formula  case  method  Bader charge of Hf (ground state) [e]  Bader charge of Hf (with the core hole, counting its charge) [e]
HfO2(-111) (monoclinic, hydroxylated, 2.3 terminal OH nm⁻² + 2.3 bridging OH nm⁻²)  surface Hf atom (bonded to 6 O, and to C of the adsorbate; 1.6 Å below the adsorbate-free surface's top heavy atom) beside intact adsorbed pyrrole, 0.76 nm⁻² coverage  r2SCAN on r2SCAN+rVV10 geometries  2.63  2.73